Simulation summary

* AlB5N6 (R32), +1% biaxial strain in the (0001) plane: MACE-MPA-0+D3(BJ) (machine-learned potential) volume per atom 9.5 Å³ per atom